Ti2MoAu (space group Fm-3m), (110) surface, 11.1 Å film / LDA / average DOS within approximately ±0.2 eV of the Fermi level: 0.869 states/eV per atom
Al2Ga2Yb (space group I4/mmm) / r²SCAN (remark: doubtful) / average DOS within approximately ±0.4 eV of the Fermi level: 1.083 states/eV per atom
Ge5Si2C (space group Pm), Sb_{Ge} center (site 3 of 5), substituted fraction x = 1/20 / PBEsol / substitutional energy: 0.31 eV
LuHCl, O_{H} center in a sheet, substituted fraction x = 1/8 / HSE06 (remark: doubtful) / net spin magnetisation per cell: 0.500 μ_B / maximum local spin moment: 0.031 μ_B
Ag8As (space group I4/mmm), Li_{Ag} center (next to 11 Ag and 1 As), substituted fraction x = 1/24 / r²SCAN / substitutional energy: -0.62 eV
rock-salt titanium nitride (space group Fm-3m), Pt_{Ti} center, substituted fraction x = 1/27 / r²SCAN / average DOS within approximately ±0.4 eV of the Fermi level: 0.455 states/eV per atom
Ga2TeSe (space group Pnma), two-dimensional structure, 1 ML / TASK / electron affinity: 3.11 eV
Y6PSe3S2 (0 1 0) (space group C2/m), 5.9 Å thick layer / HSE06 (remark: doubtful: it includes the strain energy of another functional's geometry) / specific surface energy: 0.97 J m⁻²
Bi3In4Au3 (space group P3m1), Zn_{Au} center (next to 3 Au and 4 In), substituted fraction x = 1/9 / AM05 (remark: doubtful: it includes the strain energy of another functional's geometry) / substitutional energy: 0.17 eV
Al3IrNb2 (10-10) (space group P63/mmc), 4.5 Å thick layer / PBEsol / specific surface energy: 2.13 J m⁻²
AgLaSb2 (1 0 0) (space group P4/nmm), 8.8 Å thick layer / r2SCAN+D3(BJ) (remark: doubtful: it includes the strain energy of another functional's geometry) / specific surface energy: 1.09 J m⁻²
iron monoaluminide (0 0 1) (space group Imma), 16.3 Å thick layer / MS-PBEl / WF: 4.34 eV